{"formula": "O(2×1)/Mo(110) with threefold-hollow adsorption at θ_O = 0.5", "case": "surface Mo atom (bonded to O and 10 Mo, and to C and Ru of the adsorbate; 1.2 Å below the adsorbate-free surface's top heavy atom; one of 2 alike) beside reacted tricarbonyl(2,3-dimethylbutadiene)ruthenium (split into C8H10O2Ru (on Mo and O) and CO (on Mo)), 0.89 nm⁻² coverage", "xc": "PBEsol ΔSCF on r2SCAN+rVV10 geometries", "remark": "its lab check passed, but had no case like this; other products may be lower", "Mo 3d5/2 BE (vs. E_F, one-point calibration to experiment) [eV]": 227.88, "Mo 3d5/2 BE shift from the substrate signal [eV]": -0.01}